a-InGaZnO$_4$ surface at a coverage of 6.9 OH/nm², band of the symmetric Al-C stretch of CH3 bonded to Al (mixed with the rock of CH3 bonded to Al; one mode per cell) at the reacting site before the step O-H* + O-AlMe2* → (O)2AlMe* + CH4 (earlier: AlMe3 monomer binds at O-H and loses Me as CH4), 1.2 nm² cell by PBEsol (remark: not checked against measurements; one small patch, and a learned potential made the glass; rough, from few k-points) -> sum of the two in-plane components of the infrared intensity per cell 71 km/mol
gas-phase ligand-exchange reaction HfH$_3$Cl + AlH$_3$ → HfH$_4$ + AlH$_2$Cl by collision-limit rate theory on ωB97M-V//ωB97X-D3(BJ) (remark: not checked against measurements; no saddle was found, and the real rate may be far lower; the pair may be trapped as a complex) -> upper bound on log₁₀(k$_∞$/k$_{coll}$) at 100 °C -8.5, upper bound on log₁₀(k$_∞$/k$_{coll}$) at 200 °C -6.8, upper bound on log₁₀(k$_∞$/k$_{coll}$) at 300 °C -5.6, upper bound on log₁₀(k$_∞$/k$_{coll}$) at 400 °C -4.8
Ru(acac)2(CO)$_2$* → Ru(acac)(CO)$_2$* + acac* (acac = acetylacetonate) on Ru(10$\bar{1}$5) with a preadsorbed Al layer of 5.9 per nm², 1.69 nm² cell, acac: acetylacetonate by harmonic transition-state theory on optB88-vdW//rev-vdW-DF2 (remark: the same calculation in rev-vdW-DF2 missed its lab check on clean surfaces' barriers; the barrier may be too high, as the path starts above the reactants' lowest state; an earlier saddle may be higher; may be too fast, as any rise to the separated fragments isn't counted) -> log10 of the forward rate constant in s⁻¹ at 200 °C 6.3, log10 of the forward rate constant in s⁻¹ at 300 °C 7.4, log10 of the forward rate constant in s⁻¹ at 400 °C 8.1, reactive sticking coefficient at 300 °C (log10) 0.0
reaction (Cp)* → CHCHCHCHCH* on Al-terminated Ni2Al3(10-11) by RPBE//rev-vdW-DF2 -> transition-state energy relative to the adsorbed reactant 1.69 eV
H-covered 3C-SiC(001) 2×1 surface, reaction CH4(g) + H* → CH3* + H2(g) (exchange with a surface group; the two bonds swap partners) at a surface Si atom, 1.52 nm² cell by HSE06-D3(BJ)//r²SCAN+rVV10 (remark: not checked against measurements) -> E$_a$ (relative to the adsorbed state) 3.24 eV, transition state energy with respect to the isolated reactants 3.10 eV, reverse barrier from the adsorbed products 2.84 eV, energetic span δE, max(E$_j$ − E$_i$) with state j after state i, desorption included 3.24 eV
Si, substitutional sulfur dopant neighboring a substitutional germanium dopant, charge +1, spin 1/2, about C3v symmetry, nucleus: Si with 4 Si at 2.35 to 2.36 Å, 5.76 Å from the atom with the most spin, mean of 3 alike by HSE06 (remark: the isotropic part lacks core polarization) -> ²⁹Si HFC A$_{xx}$ (principal value of smallest magnitude) -26.4 MHz, median-magnitude eigenvalue of A(²⁹Si) -26.9 MHz, ²⁹Si A-tensor eigenvalue of greatest magnitude -31.5 MHz
interstitial O near the interface of amorphous Al2O3 on bixbyite In2O3(001), 2.7 Å into the amorphous Al2O3 from interface 2, bonded to 1 Al + 1 In + 1 O at charge +2, bonded to 2 Al + 2 In at charge -2 by HSE06 (remark: one site in one model; a metastable level; includes a wider rearrangement of the stack; the defect moves or rebonds away from this site; not converged with the cell's size; its depth differs with its charge; this method missed its lab check) -> position of the -1/-2 defect level above the bixbyite In$_2$O$_3$ valence band maximum 2.57 eV, transition level below conduction band of bixbyite In2O3 (-1/-2) 0.03 eV, -1/-2 CTL referenced to the VBM of amorphous Al$_2$O$_3$ 2.22 eV, separation between the amorphous Al$_2$O$_3$ conduction-band edge and the -1/-2 trap level, E$_C$ − E$_t$ 3.22 eV
amorphous In-Ga-Zn oxide (In:Ga:Zn = 3:2:1), O atom (bonded to 4 In at 2.09 to 2.42 Å), defect-free, quenched sample 4 by HSE06 on r²SCAN geometries (remark: such values missed their lab check; a learned potential made the glass) -> ¹⁷O QCC (C_Q) 3.41 MHz
o-HfO$_2$ (space group Pca2$_1$), interstitial hydrogen atom neighboring substitutional strontium on the hafnium site, charge 0, spin 1/2, about C1 symmetry, nucleus: O with 1 O at 2.06 Å and 4 Hf at 2.18 to 2.32 Å, 2.06 Å from the atom with the most spin by PBEsol on HSE06 geometries (remark: this charge is never the stable one; the electron may be partly the host's own) -> isotropic ¹⁷O hyperfine constant A$_{iso}$ -56.5 MHz, axial component of the ¹⁷O hyperfine tensor, (A∥ − A$_{iso}$)/2 -55.8 MHz, eQV_zz/h at the ¹⁷O nucleus -5.12 MHz, integrated spin magnetization in the atom's Voronoi volume 0.350 electrons
aqueous conversion of [Mn(NH3)5(H2O)]³⁺ (octahedral, quintet) to [Mn(NH3)5(H2O)]³⁺ (octahedral, triplet) by LC-ωPBE-D3(BJ)/SMD//B3LYP-D4 with no outer waters (remark: not checked against measurements) -> standard ΔG at 25 °C 39.4 kJ mol⁻¹
cubic In$_2$O$_3$, substitutional technetium on the indium site, charge +3, spin 1/2, on the In site with 6 O at a mean 2.19 Å, about C2 symmetry, nucleus: In with 6 O at 2.10 to 2.39 Å, 3.92 Å from the atom with the most spin, mean of 2 alike by PBEsol on HSE06 geometries (remark: the isotropic part lacks core polarization) -> ¹¹⁵In isotropic hyperfine constant 17.6 MHz, b(¹¹⁵In) (A∥ = a + 2b) 0.84 MHz
non-crystalline In-Zn oxide of metal composition In:Zn = 1:5, O atom (bonded to 4 Zn at 1.96 to 2.08 Å), defect-free, quenched sample 3 by HSE06 on r²SCAN geometries (remark: such values missed their lab check; a learned potential made the glass) -> ¹⁷O QCC (C_Q) -3.34 MHz
gas-phase reaction HN(CH3)2 + SiCl(OSiH3)3 → HCl + Si(OSiH3)3(N(CH3)2), second reactant: a molecular model of a chloride; surface modeled: silica by ωB97X-D3(BJ) -> molar reaction entropy Δ$_r$S at T = 298 K and p = 1 bar -26.1 J/(mol K)
Ni$_3$Si (space group Pm$\bar{3}$m), In in solid solution, rich limits set by the pure elements or spontaneous vacancies, ignoring other compounds by optB86b-vdW on r²SCAN geometries (remark: not checked against measurements; a lower, disordered structure isn't counted; this route is in doubt) -> Ni-rich equilibrium activation enthalpy of interstitial diffusion, with its most stable site as the zero of energy 6.51 eV, Si-rich equilibrium activation enthalpy of interstitial diffusion, with its most stable site as the zero of energy 5.37 eV
superlattice of alternating (100) layers of anatase TiO$_2$ and HfO$_2$, 2 and 2 cation planes in turn, stress-free, space group Pmna by r²SCAN+rVV10 (remark: not checked against measurements; functionals give different space groups) -> average Ti bond length 1.966 Å, shortest bond distance involving titanium 1.873 Å, effective coordination number (ECN) of titanium 5.7, maximum displacement of titanium atoms from their ideal sites 0.09 Å, average Hf bond length 2.051 Å, shortest bond distance involving hafnium 2.016 Å
single interstitial K atom in a-Ru$_{50}$Ti$_{50}$, relaxed from the largest voids, mean over sites by r2SCAN (remark: a learned potential made the glass) -> Bader effective charge of K at the easiest hop's saddle, positive for electron loss 0.50 e, Bader volume of K at the transition state of the easiest hop 14.8 Å^3, magnetic moment of K at the saddle point of the lowest-barrier hop 0 μ_B, shortest interatomic distance to K at the saddle point of the minimum-barrier jump 2.61 Å